Calculated properties

clean molybdenum (110) surface, reaction Ru(EtCp)2 → C14H17Ru* + H* (by C-H scission; Ru(EtCp)2 = bis(ethylcyclopentadienyl)ruthenium) at a full inhibitor layer of acetylacetone (enol) (bound by Hacac → C5H7O2* + ½ H2; 3.3 per nm²), less one molecule per cell,, simulation cell cross-section 1.54 nm²; r2SCAN+rVV10 (remark: not checked against measurements); reaction energy from the separated reactants to the adsorbed products: -0.54 eV
amorphous HfO2 with 6.7 OH per nm², reaction MoO2Br2 → MoO2Br* + Br*, 1.19 nm² cell; rev-vdW-DF2//r2SCAN+rVV10 (remark: not checked against measurements; one patch of a glass that a learned potential made; other bonds change too); reaction energy from the separated reactants to the adsorbed products: -1.37 eV
a-TiO2 with an OH site density of 4.1 sites/nm², reaction MoCl5 → MoCl4* + Cl* at a full inhibitor layer of acetylacetone (enol) (bound by Hacac + OH* → C5H7O2* + H2O; 2.0 per nm²), simulation cell cross-section 1.46 nm²; optB88-vdW//r2SCAN+rVV10 (remark: not checked against measurements; in the adsorbed product the ligand only bridges to the surface; one patch of a glass that a learned potential made); reaction energy from the separated reactants to the adsorbed products: -1.57 eV
surface reaction CH3CHO_ads → CH3CO_ads + H_ads on single-crystal Ru(0001); r2SCAN+rVV10//rev-vdW-DF2 (remark: not checked against measurements); reaction energy at infinite separation of the adsorbed species: -0.62 eV
otherwise hydrogen-covered silicon (001)-(2×1) surface, reaction Cl* + H* → HCl(g) (recombinative desorption) at the two atoms of one dimer (Si-Cl and C-H), periodic surface cell, 2.36 nm²; rev-vdW-DF2//r2SCAN+rVV10 (remark: not checked against measurements); E_rxn to fully separated products: 3.00 eV; ΔE_rxn (adsorbed products, before desorption): 2.61 eV; E_des (product): 0.40 eV
the reaction Zn(C2H5)(dmap)* → Zn(C2H5)* + dmap* on Cu(111), dmap: 1-dimethylamino-2-propoxide; rev-vdW-DF2 (remark: this method puts whole depositions too far uphill); reaction energy at infinite separation of the adsorbed species: -0.21 eV
unmodified (-111) face of monoclinic-phase ZrO2, ligand transfer O* + SOCl2 → O-SOCl* + Cl*, which hands Cl to a top Zr atom (originally bonded to 6 O), 1.33 nm^2 surface supercell; ωB97M-V//r2SCAN+rVV10 (remark: not checked against measurements; the ligand ends on another atom); reaction energy from the separated reactants to the product: -3.50 eV
surface reaction SiHCl2_ads → SiHCl_ads + Cl_ads on single-crystal Rh(211); r2SCAN+rVV10//rev-vdW-DF2 (remark: not checked against measurements; the slab's lower magnetic state isn't used); reaction energy at infinite separation of the adsorbed species: -1.12 eV
H atom transfer from adsorbed CH3C(CH2)NCCH2 to the Si-terminated CoSi2(111) surface, leaving CH3C(CH)NCCH2*; optB88-vdW//rev-vdW-DF2 (remark: not checked against measurements); reaction energy at infinite separation of the adsorbed species: -0.05 eV
the reaction AlH(CH3)2F* + RhF5* → Al(CH3)2F* + RhHF5* on Al/Rh-terminated RhAl(110); optB88-vdW//rev-vdW-DF2 (remark: this method puts whole depositions too far uphill; a pose with a barely broken bond is lower; the surface itself rearranges); reaction energy at infinite separation of the adsorbed species: 1.46 eV
a-InGaZnO4 with an OH site density of 6.9 sites/nm², reaction O-H* + Hf(NMe2)4 → O-Hf(NMe2)3* + HNMe2 (Hf(NMe2)4 = tetrakis(dimethylamido)hafnium) at a full inhibitor layer of butanethiol (bound by BuSH + OH* → C4H9S* + H2O; 5.2 per nm²), less one molecule per cell,, simulation cell cross-section 1.16 nm²; optB88-vdW//r2SCAN+rVV10 (remark: not checked against measurements; a surface atom is drawn up, over an unknown barrier; one patch of a glass that a learned potential made; the slab has a lower form); reaction energy from the separated reactants to the adsorbed products: -0.16 eV; energy of the separated products relative to the separated reactants: -0.32 eV
Langmuir–Hinshelwood step Zn(C2H5)* + IrF6* → Zn(C2H5)F* + IrF5* on Ir(111); RPBE//rev-vdW-DF2 (remark: this method puts whole depositions too far uphill); reaction energy at infinite separation of the adsorbed species: -0.34 eV
amorphous WO3 with 4.1 OH per nm² (a model of tungsten's native oxide), reaction O-H* + RuCpEt(CO)2 → O-Ru(C5H5)(CO)2* + C2H6 (RuCpEt(CO)2 = dicarbonyl(cyclopentadienyl)(ethyl)ruthenium), 1.46 nm² cell; r2SCAN+rVV10 (remark: not checked against measurements; one patch of a glass that a learned potential made); reaction energy from the separated reactants to the adsorbed products: -1.84 eV; energy of the separated products relative to the separated reactants: -1.54 eV; byproduct desorption energy, E_des: 0.30 eV
amorphous Al2O3 with 7.2 OH per nm², reaction O-H* + Hf(OtBu)4 → O-Hf(OtBu)3* + tBuOH (Hf(OtBu)4 = tetrakis(tert-butoxo)hafnium), 2.22 nm² cell; HSE06-D3(BJ)//r2SCAN+rVV10 (remark: not checked against measurements; one patch of a glass that a learned potential made; other bonds change too; the slab has a lower form); reaction energy from the separated reactants to the adsorbed products: -2.22 eV; energy of the separated products relative to the separated reactants: -1.60 eV; byproduct desorption energy, E_des: 0.62 eV
reaction Ni(CH2CHCH2)(Cp)* → Ni(CH2CHCH)(Cp)* + H* on Si-terminated NiSi2(111); optB88-vdW//rev-vdW-DF2 (remark: this method puts whole depositions too far uphill); reaction energy at infinite separation of the adsorbed species: -0.44 eV
α-cristobalite SiO2(101) surface with 4.9 Cl atoms per nm², reaction aniline → NHPh* + H* (by N-H scission, opening one of the surface's Si-O bonds), simulation cell cross-section 1.63 nm²; HSE06-D3(BJ)//r2SCAN+rVV10 (remark: not checked against measurements); reaction energy from the separated reactants to the adsorbed products: 0.68 eV
the reaction Ti(NH3)Cl3* → Ti(NH2)Cl3* + H* on N/Ti-terminated TiN(100); RPBE//rev-vdW-DF2 (remark: this method puts whole depositions too far uphill); reaction energy at infinite separation of the adsorbed species: -0.56 eV
otherwise clean Si(001)-(2×1) with one subsurface Ge atom directly below the reaction site, reaction SiH2Cl* → SiHCl* + H* (decomposition of an adsorbed fragment; the group's H moves to a surface Si atom that is three or more bonds from its site, and its Si atom bonds to a surface Si atom that is two bonds from its site) at the two atoms of one dimer (Si-SiH2Cl and Si-Cl), periodic surface cell, 2.36 nm²; HSE06-D3(BJ)//r2SCAN+rVV10 (remark: not checked against measurements; a bare dimer is flat rather than buckled in some state); reaction energy ΔE: -0.60 eV; ΔE to the best-site product found: -0.89 eV
cleavage of hydrogen from surface-bound CH3CH2CH2, with CH3CHCH2 and H both staying adsorbed, on C54-TiSi2(111) terminated by silicon; rev-vdW-DF2 (remark: not checked against measurements); reaction energy at infinite separation of the adsorbed species: 0.39 eV
loss of one H atom from adsorbed AlH(CH3)2Cl to the surface, forming Al(CH3)2Cl* and H*, on Al-terminated CuAl2(001) (θ phase); rev-vdW-DF2 (remark: this method puts whole depositions too far uphill; an adsorbate has partly split); reaction energy at infinite separation of the adsorbed species: 0.19 eV
elementary step MoOI4* → MoOI3* + I* on Si-terminated MoSi2(10-11) (hexagonal phase); optB88-vdW//rev-vdW-DF2 (remark: this method puts whole depositions too far uphill; the surface itself rearranges); reaction energy at infinite separation of the adsorbed species: -1.18 eV
loss of one CH3CH(CH2)CH3 ligand from Al(CH3CH(CH2)CH3)3Cl* to form Al(CH3CH(CH2)CH3)2Cl* + CH3CH(CH2)CH3* on the Al-terminated Al3Ta(110) facet; RPBE//rev-vdW-DF2 (remark: this method puts whole depositions too far uphill; a pose with a barely broken bond is lower); reaction energy at infinite separation of the adsorbed species: -0.34 eV
a-Si2N2O surface with 1.7 NH2 nm⁻², 3.4 OH nm⁻² and 3.4 NH nm⁻², reaction N-H* + SiH3Cl → N-SiH3* + HCl, simulation cell cross-section 1.18 nm²; ωB97M-V//r2SCAN+rVV10 (remark: not checked against measurements; its edge-sharing tetrahedra may be unusually reactive; one patch of a glass that a learned potential made; the slab has a lower form); energy of the separated products relative to the separated reactants: 0.34 eV
hydrogenated amorphous silicon-carbon alloy (a-SiC:H) with 42 at.% H (model composition Si40C44H60), reaction Si-H + H2O → Si-OH + H2 of one molecule with one Si-H bond, local geometry of one 1.49 Å bond selected for an energetically low transition state: target Si 1.49 Å from its H and 1.86, 1.90 and 1.92 Å from its three C, outgoing H linked to 1 Si; PBE0-D3(BJ) on r2SCAN+rVV10 geometries (remark: the same calculation in r2SCAN+rVV10 missed its lab check on reaction energies; the glass is a bond-switching model); reaction energy (relative to the gas-phase molecule and pristine glass, by-product in the gas phase, negative if exothermic): -0.86 eV